DFT results

| Crystal | Space group | Case | Method | Remark | Result |
|---|---|---|---|---|---|
| TiN | Fm-3m, #225 | equitriaxial tensile stress state | DFT-PBEsol | past the first instability in r2SCAN | hydrostatic tensile stress (at 18% mean linear strain) 50.7 GPa; hydrostatic tensile stress (at 20% mean linear strain) 50.0 GPa; hydrostatic tensile stress (at 22% mean linear strain) 48.8 GPa |
| thermal ALD of Ir on Ir(111) from IrCp(CO)2, then H2O2 | - | doses: 10 Pa for 2 s then 100 Pa for 10 s, with 5 s purges | a mean-field microkinetic model on RPBE//rev-vdW-DF2 (worse than guessing on published processes) | this model missed its lab check; the precursor already loosens a ligand as it lands; the model has no sink for the precursor's carbon, so any that stays limits growth; etching, with solid C favoured; that may be false, as this functional puts deposition too far uphill; etching may be this functional's error | net Ir growth per cycle (200 °C) -8.5 atoms/nm²; net Ir growth per cycle (300 °C) -60 atoms/nm² |
| amorphous InGaZnO_x (In/Ga/Zn molar ratio 10/1/1) | - | O atom (bonded to 4 In; 2.90 Å from the defect) at an O vacancy holding one H (charge +1; as H on metal; the missing O was bonded to 4 In; nearest metals In at 2.2 Å, In at 2.2 Å, In at 2.3 Å, In at 2.3 Å and In at 3.4 Å) | LAK on r2SCAN geometries | such values missed their lab check; a learned potential made the glass | quadrupole coupling C_Q of ¹⁷O 1.84 MHz |
| the gas-phase reaction HfI4 → HfI3 + I | - | - | a collision-limit estimate on ωB97M-V//PBE0-D3(BJ) with Lindemann falloff | not checked against measurements | log10 of an upper bound on the rate constant in s⁻¹ (300 °C, in 100 Pa of N2) -14.1 |
| diamond cubic Si | Fd-3m, #227 | In-vacancy complex, global-minimum configuration found for each charge state | DFT-HSE06 | - | lowest principal value of the elastic dipole (positive if it expands the crystal) (charge +1, Fermi level at the valence band top) -15.1 eV; middle principal value of the elastic dipole (positive if it expands the crystal) (charge +1, Fermi level at the valence band top) -3.1 eV; highest principal value of the elastic dipole (positive if it expands the crystal) (charge +1, Fermi level at the valence band top) -3.1 eV |
| Si–Si bond oxidation in Si(OH)F2-SiH3 (Si cluster model) by aqueous HO2⁻ | - | microsolvated by 3 additional H2O, c(etchant) = 1 mol/L, oxidation in multiple steps | r2SCAN-D4/SMD//B3LYP-D4 | this method missed its lab check | Gibbs energy of the reactant complex relative to the separated reactants (25 °C) -32.5 kJ/mol; Gibbs energy of the first transition state relative to the separated reactants (Si-O forms and 2 H transfers, 25 °C) -5.3 kJ/mol; Gibbs energy of the intermediate relative to the separated reactants (adduct, 25 °C) -43.2 kJ/mol; Gibbs energy of the second transition state relative to the separated reactants (Si-O forms, Si-Si breaks, O-O breaks and H transfer, 25 °C) -47.2 kJ/mol; Gibbs energy of the product complex relative to the separated reactants (25 °C) -578.5 kJ/mol |
| rutile GeO2 | P42/mnm, #136 | C dopant on an O site, isotropic average, with 1e20 neutral defects per cm³ | r2SCAN + T-matrix and Boltzmann transport | this method missed its lab check; the change in the bonds probably reaches beyond the atoms calculated | lattice thermal conductivity at 300 K (with only the defect's mass change) 53.3 W/(m K); lattice thermal conductivity at 300 K (with only the defect's force-constant change) 46.3 W/(m K) |
| O_i defect in amorphous In-Ga oxide, cation ratio In:Ga = 1:2 | - | at a site where it rests at charge 0 as a peroxide ion, with O bonded to Ga at 1.90 Å, Ga at 1.97 Å, and O bonded to In at 2.15 Å, In at 2.26 Å | DD-PBE0 | a learned potential made the glass; not checked against measurements, and a related check on crystals missed; a single hole may be bound too weakly; one site in one model | effective correlation energy U -0.78 eV |
| clean (110) facet of W | - | MoO2Cl2 adsorbed on a full inhibitor layer of aniline (bound by aniline → C6H6N* + ½ H2; 2.0 per nm²), less one molecule per cell,, slab cell with a surface area of 1.48 nm² | r2SCAN+rVV10 | - | shortest distance from the molecule's O to the surface's W 1.95 Å; shortest distance from the molecule's Mo to the surface's W 2.48 Å; height of the precursor's Mo above the undisturbed layer's top heavy atom -0.2 Å; net Bader charge of the adsorbed molecule -2.09 e |
| single Se vacancy in a freestanding 2H-WSe2 monolayer | - | - | rev-vdW-DF2 | such values missed their lab check | transition level above valence band (0/-1) 1.50 eV; transition level below conduction band (0/-1) 0.10 eV; transition level relative to the vacuum level (0/-1) -3.82 eV |
| SiMe3(NMe2) adsorbed on amorphous Al2O3 with 7.2 OH per nm² | - | undissociated, 0.90 molecules/nm² | r2SCAN+rVV10 | one small patch, and a learned potential made the glass; the surface is metastable, as it has a lower form | deformation energy of the surface 0.97 eV; deformation energy of the adsorbate 0.37 eV; interaction energy of the deformed adsorbate and surface -2.51 eV; nonlocal dispersion term of the adsorption energy -0.52 eV |
| P at the Σ19 (116)[1-10] symmetric tilt grain boundary in bcc Mo | - | one solute atom per 0.61 nm² | DFT-PBEsol | the same calculation in r2SCAN missed its lab check | segregation energy from a substitutional site in bulk Mo (negative if bound) (most stable site) -2.38 eV |
| reaction in water in which the HO2⁻ anion oxidizes the Ge–H bond of the Ge cluster model GeH(GeH3)2-H | - | 1 further explicit water, etchant at 1 mol/L, one-step oxidation | LC-ωPBE-D3(BJ)/SMD//B3LYP-D4 | this method missed its lab check; with so few waters the separated reactants lie too high, so the etchant seems too reactive | Gibbs energy of the reactant complex relative to the separated reactants (25 °C) 29.6 kJ/mol; Gibbs energy of the transition state relative to the separated reactants (Ge-O forms, H-O forms, Ge-H breaks and O-O breaks, 25 °C) 151.4 kJ/mol; Gibbs energy of the product complex relative to the separated reactants (25 °C) -333.1 kJ/mol |
| gaseous RhClBr2 | - | name: dibromochlororhodium | ωB97M-V//ωB97X-D3(BJ) | a ground state's spin is unsure | Rh 4d share of the extra electron's orbital in the relaxed anion 72 %; Br 4p share of the extra electron's orbital in the relaxed anion 20 %; Cl 3p share of the extra electron's orbital in the relaxed anion 8 %; root-mean-square radius of the extra electron's orbital in the relaxed anion 1.6 Å |
| Ir substituting for Ta in amorphous Ru37Ta37N26 | - | sample mean, one value per site | DFT-r2SCAN | a learned potential made the glass | Bader charge of Ir -0.29 e; Bader volume of Ir 18.4 Å³; magnetic moment of Ir 0.0 μB; distance from Ir to its nearest atom 2.11 Å |
| uncovered (10-10) surface of beta-phase Si3N4 | - | etch step HCl(g) → Cl (on 1 Si) + H (on 1 N) (HCl splitting its H-Cl bond, starting over Si and N), 1.32 nm² slab model | transition-state theory on rev-vdW-DF2//r2SCAN+rVV10 | not checked against measurements; a barrierless path may exist | log10 of the rate constant of crossing the barrier in s⁻¹ (from the adsorbed state, 25 °C) 11.1; log10 of the rate constant of crossing the barrier in s⁻¹ (from the adsorbed state, 250 °C) 11.7; log10 of the rate constant of crossing the barrier in s⁻¹ (from the adsorbed state, 600 °C) 12.0 |